Simulation summary

C$_{3}$Si [P$\bar{4}$m2], (001) in-plane biaxial strain of +1% by RPBE -> static dielectric constant 8.8
Mn-Fe-Ni compound Mn$_{3}$Fe$_{2}$Ni$_{5}$ [P4/mmm] by PET-OMat-S (machine-learned potential) -> volume per atom 12.0 A^3/atom
TiSi$_{2}$O$_{6}$ [C222] by DFT (PBE) -> calculated electronic band gap 4.09 eV
ReSSe [P-6m2], on the lattice of WSSe by r2SCAN+rVV10 -> DOS near E$_{F}$ (about ±0.2 eV) 0.680 states/eV per atom, spin polarization near E$_{F}$ 31.15 %, largest single-site spin moment (m$_{max}$) 0.740 μB
ordered Si$_{2.5}$Ge$_{0.5}$C$_{2}$ [I$\bar{4}$] by DFT (PBE) -> ΔE$_{f}$ 0.03 eV/atom
Ba$_{2}$SrTi$_{3}$O$_{9}$ (barium strontium titanium oxide) [Amm2] by DFT (PBE) -> calculated electronic band gap 2.05 eV
Mg2Pb3S4Se [Imm2], +3% biaxial strain in the (001) plane, other dimensions held by rev-vdW-DF2 -> electron effective mass 0.25 m0
Hf$_{2}$GeO$_{6}$ [P$\bar{3}$m1] by DFT (PBE) -> electron effective mass 0.82 m0